PET-OMat-S (machine-learned potential) gives Al$_4$As$_3$P (C2/m) a formation energy of -0.23 eV per atom.